Calculated properties

When the He interstitial in TiC (Fm-3m) (other low-energy position, He in place of a host C pushed off-site, He neighbors Ti ×6 and C ×4, He offset 0.43 Å from the nearest regular C lattice site) is calculated with r²SCAN+rVV10 on rescaled r²SCAN geometries (remark: not checked against measurements), the energy relative to the most stable r2SCAN site (He with 6 Ti and 4 C neighbors, host C displaced off the lattice sites) excluding zero-point energy is 0.08 eV.
We ran ωB97M-V//r²SCAN+rVV10 on the ligand transfer F* + BBr3 → Br* + BFBr2, which hands Br to a top Zr atom (originally bonded to 6 F) on (-111)-oriented β-ZrF4 surface (lateral cell area of 1.80 nm²) (remark: r2SCAN+rVV10 missed its lab check on barriers) and found that its energy barrier from the adsorbed state is 0.46 eV, its apparent activation barrier relative to the separated reactants is -0.11 eV, its E_a,rev (from the adsorbed products) is 0.79 eV and its max_(i<j) (E_j − E_i) along the reaction path, including desorption is 0.50 eV.
We ran r2SCAN on an O atom (bonded to 3 In and 1 Zn; 3.71 Å from the defect) at an O vacancy (charge +2; the missing O was bonded to 4 In; nearest metals In at 2.2 Å, In at 2.5 Å, In at 2.6 Å, In at 2.7 Å and In at 3.1 Å) in amorphous oxide with a metal composition of In:Ga:Zn = 3:1:1 (remark: not checked against measurements; a learned potential made the glass; without the cell's charged background, about 0.2 eV higher per unit of positive charge; with the core hole its sign may differ) and found that its initial-state contribution to the O 1s binding energy shift from the average over O atoms in the defect-free film is 0.72 eV and its initial-state contribution to the O 1s binding energy shift, referenced to the same atom with no defect present is 0.15 eV.
When Zn on Al's site near the interface of amorphous Al2O3 on amorphous InGa3Zn2O8 (1.3 Å into the amorphous Al2O3 from interface 2, at a site bonded to 4 O) is calculated with HSE06 (remark: one site in one model; the glass itself may hold the carrier; involves a charge at which the stack's own anions bond to each other; a charge may be bound only by the small cell; this method missed its lab check), the trap energy E_T − E_V for the +1/0 transition, with respect to the a-InGa3Zn2O8 valence band is 0.88 eV, the E_CBM(a-InGa3Zn2O8) − ε(+1/0) is 1.98 eV, the trap energy E_T − E_V for the +1/0 transition, with respect to the a-Al2O3 valence band is 0.53 eV and the E_CBM(a-Al2O3) − ε(+1/0) is 4.91 eV.
When the reaction Cu* + Cl* + H(Me2amd)(g) → Cu(Me2amd)* + HCl(g) (Me2amd = N,N'-dimethylacetamidinate) at a top Cu atom (originally bonded to 3 Cl) on (110)-oriented CuCl surface (lateral cell area of 1.60 nm²) is calculated with rev-vdW-DF2//r²SCAN+rVV10 (remark: not checked against measurements; the whole slab distorted, so it may not be the real surface), the reaction energy of the ligand uptake step is -0.09 eV.
We ran PBEsol ΔSCF on r²SCAN+rVV10 geometries on a C atom (bonded to H and 2 O) of intact adsorbed HCOOH on bare In0.5Ga0.5As(110) (coverage 0.69 per nm²) (remark: not checked against measurements; the alloy is an ordered stand-in; less sure, as electrons probably drifted into a level that the hole pulls down) and found that its ΔE_b(C 1s) relative to the C site with bonds to H and 2 O in an isolated HCOOH molecule is -2.62 eV.
We ran harmonic transition-state theory on optB88-vdW//rev-vdW-DF2 on the reaction SiH3Cl* → SiH3* + Cl* on Si-terminated TaSi2(10-12) precovered with 9.2 Cl per nm² (1.53 nm² cell) (remark: the same calculation in rev-vdW-DF2 missed its lab check on clean surfaces' barriers; the layer has a lower arrangement that the search missed; the barrier may be too high, as the path starts above the reactants' lowest state; the surface itself rearranges; counts from the reactant's rearranged layer; the top may be too high, as its layer is in a higher form than the reactant's; may include a further rebuilding of the surface; the layer is metastable) and found that its log10(reaction probability per collision from the gas) at 300 °C, site blocking by the layer ignored is -27.6.
When the reaction Ru(cod)(CO)3* → Ru(cod)(CO)2* + CO* on Ru(0001) precovered with 7.5 CO per nm² (1.59 nm² cell, cod: 1,5-cyclooctadiene) is calculated with RPBE//rev-vdW-DF2 (remark: a ligand is bound by another atom than usual; the reactant is unbound in this method, so this means little; the top lies below the separated reactants or products), the activation energy from the adsorbed reactant is -0.17 eV.
We ran r²SCAN+rVV10 on the etch step (*F)(*O)2(*OH)GaF2 → the surface without it + GaF3(g) (GaF3 leaving; once the site has reacted with 3 HF) on adsorbate-free β-Ga2O3(010) (periodic slab with a lateral area of 1.37 nm²) (remark: other bonds change too; the surface is metastable, as it has a lower form) and found that its zero point correction to the reaction energy (separated products) is 0.00 eV.
When a surface Hf atom (bonded to 3 O and 4 F, and to O of the adsorbate; 2.1 Å below the adsorbate-free surface's top heavy atom) beside intact adsorbed CoCp(CO)2 on fluorinated monoclinic HfO2(-111) surface (18.3 F/nm²) (adsorbed at a surface density of 0.76 × 10¹⁴ per cm²) is calculated with PBEsol ΔSCF on r²SCAN+rVV10 geometries (remark: its lab check passed, but had no case like this; the surface is metastable, as it has a lower form; its calibration, in a metal, may not carry over; a bond of the surface opens; less sure, as electrons probably drifted into a level that the hole pulls down; less sure for a transition metal in a compound), the Hf 4f7/2 BE (vs. E_vac of the adsorbate-free surface, one-point calibration to experiment) is 23.95 eV.
When the reaction Zr-O + H2 → Zr-H + H-O of one molecule with one Zr-O bond in non-crystalline Zr2Al2O7 (reaction at one typical 2.21 Å bond, where the attacked Zr has 7 O ligands and the departing O binds 2 Al and 1 Zr at 97° and 139° to that bond) is calculated with PBE0-D3(BJ) on r²SCAN+rVV10 geometries (remark: a learned potential made the glass; the attacked bond doesn't fully break; a higher saddle may lie on the way), the calculated E_g(Γ) at the transition state is 5.58 eV.
When an individual C atom on a defect-free, free-standing trigonal prismatic (1H) MoS2 monolayer is calculated with RPBE-D3(0) on r²SCAN+rVV10 geometries (remark: r2SCAN+rVV10 missed the one such barrier measured; bonds of the sheet break open; a trap on the path costs more to leave; only between two bound sites, not for getting free; partly strain, at r2SCAN+rVV10's lattice constant), the activation energy for crossing the sheet from the site where it lands is 0.57 eV.